Simulation summary

Q: What does DFT-r2SCAN give for a substitutional P impurity at the Se site (P_Se) in Zn₅MgS₅Se (No. 156) (1/4 substitution)?
A: The substitution energy is 1.99 eV.

Task: estimate the DFT-HSE06 result for a substitutional Mo impurity at the U site (Mo_U) in UCaLiF₈ (No. 82) (1/4 substitution) (remark: doubtful).
Answer: calculated widest gap near the Fermi level 2.827 eV

Task: estimate the DFT (LDA) result for neutral Cu in an interstitial position (Cuᵢ) in WTaSe₃Te (No. 44) (pure-element reservoirs, 24-atom supercell) (remark: doubtful: it includes the strain energy of another functional's geometry).
Answer: formation energy 0.25 eV

Task: estimate the rMS-RPBEl result for the (0001) surface plane of Rh (metallic rhodium) (No. 166) (6.5 Å thick film).
Answer: density of states within about 0.2 eV of the Fermi level 1.524 states/eV per atom

Task: estimate the HSE12 result for neutral O in an interstitial position (Oᵢ) in InCu₂ (No. 63) (36-site supercell).
Answer: density of states within about 0.4 eV of the Fermi level 0.209 states/eV per atom

Q: What does mBEEF give for the (11-20) surface of BeCdZnTe3 (P3m1) (4.3 Å film)?
A: The ionization energy is 5.94 eV.

Q: What does PET-OMAD-S+D3(BJ) (machine-learned potential) give for CuAuBi2Te6 (Cm)?
A: The highest zone-centre vibration of the computed cell is 197.7 cm⁻¹ and the energy of mixing from CuBiTe3 and AuBiTe3 in the Cmc21 structure is 0.294 meV/atom.

Task: estimate the SCAN+rVV10 result for SnRh₂Y₅ (No. 69).
Answer: density of states within about 0.4 eV of the Fermi level 0.894 states/eV per atom

Task: estimate the DFT-r2SCAN result for the (0 0 1) surface plane of PtNi (No. 141) (5.7 Å thick film).
Answer: net magnetic moment 0.73 μB/atom

Q: What does optPBE-vdW give for the (101̄0) surface plane of AlCu₂Ba (No. 194) (11.1 Å thick film) (remark: doubtful: it includes the strain energy of another functional's geometry)?
A: The surface energy is 1.02 J/m2.

Task: estimate the r2SCAN+D3(BJ)-ATM result for ordered Hf₀.₅Zr₀.₅Se₀.₅Te₁.₅ (No. 8).
Answer: density of states within about 0.4 eV of the Fermi level 0.184 states/eV per atom

Task: estimate the DFT-HSE06 result for NiRh₃La₂As₄ (No. 115).
Answer: formation energy -1.12 eV/atom